Simulation summary

LDA predicts that a bilayer of GaSe-type Ga2SSe (S-Ga-Ga-Se from the bottom) on SnS2 in AbC CaaC stacking (bottom-up stacking notation, uppercase anions, strained into a commensurate 1×1 cell) (remark: not checked against measurements) has an energy relative to AbC AbbA stacking of 66.95 meV per unit cell, an interlayer separation measured between the facing planes of atoms of 3.673 Å and a potential step ΔV (upper minus lower vacuum) of 243.4 mV.